Simulation summary

| compound | case | theory | remark | result |
|---|---|---|---|---|
| Cu$_2$O(100) with 5.6 bridging OH/nm² (model of native copper oxide) | reaction Mo(MeCp)(CO)2(NO) → C8H6MoNO3* + H* (by C-H scission; Mo(MeCp)(CO)2(NO) = dicarbonyl(methylcyclopentadienyl)(nitrosyl)molybdenum), 1.43 nm² surface unit cell, gas-phase pressure of 10 Pa | transition-state theory on r²SCAN+rVV10 | this method missed its lab check on sticking probabilities; a lower path may exist; with estimated vibrations | log₁₀ of the Arrhenius prefactor for the surface reaction starting from the adsorbed state, in s⁻¹, at 250 °C 12.3; log10 of the rate constant from the adsorbed state in s⁻¹ at 250 °C -2.2 |
| Ni(Me-amd)2 adsorbed on Ni/Si-terminated NiSi(111) | Me-amd: N,N'-dimethylacetamidinate | optB88-vdW//rev-vdW-DF2 | the same calculation in rev-vdW-DF2 missed its lab check on binding energies | harmonic Gibbs free energy of adsorption at 10 Pa and 200 °C -3.11 eV; harmonic Gibbs free energy of adsorption at 10 Pa and 300 °C -2.74 eV; harmonic Gibbs free energy of adsorption at 10 Pa and 400 °C -2.37 eV |
| C dangling bond (backed by three Si) with added OH near the interface of SiO2 on the polar faces of 4H-SiC | depth 1.0 Å in the 4H-SiC, SiO$_2$ on C-face (000$\bar{1}$), interface 2 | r2SCAN | one site in one model; this method missed its lab check | O-H bond length, charge state 0 0.969 Å; ω$_e$ of the O-H stretch, charge state 0 3593 cm^-1; anharmonic ν̃(O–H) stretch, charge state 0 3354 cm^-1; O-D stretch frequency in the harmonic approximation, charge state 0 2616 cm^-1; anharmonically corrected O-D stretch wavenumber for charge state 0 2489 cm^-1 |
| O(2×1)/Mo(110) with threefold-hollow adsorption at θ_O = 0.5 | surface Mo atom (bonded to O and 10 Mo, and to Cl of the adsorbate; 1.1 Å below the adsorbate-free surface's top heavy atom; one of 4 alike) beside reacted TiCl4 (split into Cl2Ti (on Mo and O) and 2 × Cl (on Mo)), θ = 0.89 nm⁻² | r²SCAN+rVV10 | other products may be lower | Mo–O bond length 2.15 Å; shortest Mo–Mo bond length 2.60 Å; length of the longest molybdenum–molybdenum bond 3.18 Å; surface–adsorbate Mo–Cl bond length 2.50 Å |
| missing Ge atom in free-standing puckered monolayer GeS | - | r²SCAN+rVV10 | such values missed their lab check | (+/0) thermodynamic transition level above the valence band edge -0.29 eV; (+/0) thermodynamic transition level below the conduction band edge 2.27 eV; (+1/0) charge transition level relative to the vacuum level -5.62 eV; (0/2-) thermodynamic transition level above the valence band edge 1.34 eV; (0/2-) thermodynamic transition level below the conduction band edge 0.64 eV; (0/-2) charge transition level relative to the vacuum level -4.00 eV |
| PF* + * → F* + P* on Si-terminated NiSi$_2$(111), with * a surface site | - | rev-vdW-DF2 | - | d$_{TS}$(F-P), breaking bond 1.84 Å; imaginary frequency of the transition state (magnitude, rigid slab) 241 cm^-1; transition-state net Bader charge of the adsorbate -0.63 e; change in forward activation energy on including zero-point energy -0.03 eV |
| gas-phase dissociative electron attachment e⁻ + Nb(NtBu)H2 → Nb(NtBu)H⁻ + H | - | r²SCAN-D4//ωB97X-D3(BJ) | not checked against measurements; a ground state's spin is unsure | E$_{th}$ (thermochemical, 0 K) 2.14 eV |
| methylated a-SiO$_2$ representing SiOCH, with surface densities of 2.8 nm⁻² for Si-CH$_3$ and 1.4 nm⁻² for OH | reaction HexSH → C6H13S* + H* (by S-H scission, opening one of the surface's Si-O bonds; HexSH = hexanethiol), 1.45 nm² surface unit cell, gas-phase pressure of 10 Pa | transition-state theory on r²SCAN+rVV10 | this method missed its lab check on sticking probabilities; one patch of a glass that a learned potential made; the slab may have a lower form; with estimated vibrations | log₁₀ of the Arrhenius prefactor for the surface reaction starting from the adsorbed state, in s⁻¹, at 250 °C 11.9; log10 of the rate constant from the adsorbed state in s⁻¹ at 250 °C -5.9 |